First-principles data

DFT-HSE06 gives the XPS W 4f7/2 signal of tin tungstate (SnWO$_4$) (No. 52) a VBM-referenced binding energy (BE) of 33.83 eV.

DFT-r2SCAN predicts that the XPS Se 3d signal of Te$_2$Se (No. 160) (reference: 2H-NbSe2, in space group 194) has a VBM-referenced binding energy (BE) of 53.08 eV, a core-level shift of -0.02 eV, a core-level shift excluding final-state screening of 0.28 eV and a relaxation contribution to the binding energy shift of -0.30 eV.

DFT-HSE06 gives the XPS Ga 2p3/2 signal of Ag$_2$GaAlO$_4$ (No. 164) a VBM-referenced binding energy (BE) of 1112.53 eV.

DFT-r2SCAN gives the XPS As 3d signal of lanthanum diarsenide (LaAs$_2$) (No. 9) (reference: arsenic, in space group 166) a VBM-referenced binding energy (BE) of 40.08 eV, a core-level shift of -1.62 eV, a core-level shift excluding final-state screening of -1.73 eV and a relaxation contribution to the binding energy shift of 0.11 eV.

DFT-HSE06 predicts that the XPS O 1s signal of Ta$_2$W$_2$O$_{11}$ (No. 166) has a VBM-referenced binding energy (BE) of 526.69 eV.

DFT-HSE06 gives the XPS O 1s signal of Zr$_3$SiO$_8$ (No. 121) a VBM-referenced binding energy (BE) of 526.78 eV.

DFT-r2SCAN gives the XPS Au 4f signal of La$_3$Au$_3$Sb$_4$ (No. 220) (reference: gold, in space group 225) a VBM-referenced binding energy (BE) of 84.68 eV, a core-level shift of 0.68 eV, a core-level shift excluding final-state screening of 0.49 eV and a relaxation contribution to the binding energy shift of 0.19 eV.

DFT-HSE06 gives the Ca 2p3/2 core level of Ca3SiO (Imma) a VBM-referenced binding energy (BE) of 345.25 eV.

DFT-HSE06 gives the XPS Cu 2p3/2 signal of stannite Cu$_2$ZnSiTe$_4$ a VBM-referenced binding energy (BE) of 930.24 eV.

DFT-r2SCAN gives the XPS Si 2p signal of cubic magnesium silicide (reference: silicon, in space group 227) a VBM-referenced binding energy (BE) of 97.93 eV, a core-level shift of -0.86 eV, a core-level shift excluding final-state screening of -0.78 eV and a relaxation contribution to the binding energy shift of -0.08 eV.

DFT-HSE06 predicts that the XPS Ba 3d5/2 signal of tetragonal barium titanate has a VBM-referenced binding energy (BE) of 772.60 eV.

r²SCAN+U gives the XPS V 2p3/2 signal of Zn$_2$VO(PO$_4$)$_2$ (No. 108) a VBM-referenced binding energy (BE) of 517.19 eV.

DFT-r2SCAN predicts that the XPS Ca 2p signal of Sr$_3$CaO$_4$ (No. 65) (reference: calcium, in space group 225) has a VBM-referenced binding energy (BE) of 344.21 eV, a core-level shift of -1.99 eV, a core-level shift excluding final-state screening of -4.43 eV and a relaxation contribution to the binding energy shift of 2.43 eV.

DFT-r2SCAN predicts that the XPS O 1s signal of silica (SiO$_2$) (No. 122) (reference: IrO2, in space group 136) has a VBM-referenced binding energy (BE) of 529.53 eV, a core-level shift of -0.47 eV, a core-level shift excluding final-state screening of -4.06 eV and a relaxation contribution to the binding energy shift of 3.59 eV.

DFT-HSE06 gives the XPS La 3d5/2 signal of BaLa$_2$PtO$_5$ (No. 127) a VBM-referenced binding energy (BE) of 827.15 eV.

DFT-r2SCAN predicts that the XPS Se 3d signal of 2H-molybdenum diselenide (reference: 2H-NbSe2, in space group 194) has a VBM-referenced binding energy (BE) of 53.97 eV, a core-level shift of 0.87 eV, a core-level shift excluding final-state screening of 0.57 eV and a relaxation contribution to the binding energy shift of 0.30 eV.

DFT-r2SCAN predicts that the XPS Ge 3d signal of Ag$_4$HgGe$_2$S$_7$ (No. 9) (reference: germanium, in space group 227) has a VBM-referenced binding energy (BE) of 30.05 eV, a core-level shift of 0.69 eV, a core-level shift excluding final-state screening of 0.45 eV and a relaxation contribution to the binding energy shift of 0.24 eV.

DFT-r2SCAN gives the Sr 3d core level of hexagonal SrNiO3 (P63/mmc) (reference: strontium, in space group 225) a VBM-referenced binding energy (BE) of 131.71 eV, a core-level shift of -2.49 eV, a core-level shift excluding final-state screening of -4.10 eV and a relaxation contribution to the binding energy shift of 1.61 eV.

DFT-HSE06 gives the XPS Sn 3d5/2 signal of cadmium tin phosphide chalcopyrite a VBM-referenced binding energy (BE) of 482.68 eV.

DFT-r2SCAN gives the XPS Ca 2p signal of alpha-calcium pentafluoroaluminate (reference: calcium, in space group 225) a VBM-referenced binding energy (BE) of 343.83 eV, a core-level shift of -2.37 eV, a core-level shift excluding final-state screening of -6.57 eV and a relaxation contribution to the binding energy shift of 4.20 eV.

DFT-HSE06 predicts that the Te 3d5/2 core level of α-TeO2 (P41212) has a VBM-referenced binding energy (BE) of 570.96 eV.

DFT-r2SCAN predicts that the Sr 3d core level of SrSnO3 (Imma) (reference: strontium, in space group 225) has a VBM-referenced binding energy (BE) of 131.20 eV, a core-level shift of -3.00 eV, a core-level shift excluding final-state screening of -4.75 eV and a relaxation contribution to the binding energy shift of 1.75 eV.

DFT-HSE06 predicts that the XPS O 1s signal of layered perovskite Ca$_3$Ti$_2$O$_7$ has a VBM-referenced binding energy (BE) of 526.07 eV.

DFT-HSE06 predicts that the S 2p3/2 core level of 1T-HfS2 (P-3m1) has a VBM-referenced binding energy (BE) of 160.09 eV.